DFT results

compound & space group & system & method & density of states within about 0.4 eV of the Fermi level [states/eV per atom] \\
\hline
Ba8AuN2 & C2/m & Sr substituting for Ba (6-fold site), 12.5% Sr & GGA-PBEsol & 0.882 \\
ScPtAu intermetallic & No. 107 & neutral gold-site vacancy (V$_{\mathrm{Au}}$), cell size N$_{atoms}$ = 27 & LDA+SOC & 0.513 \\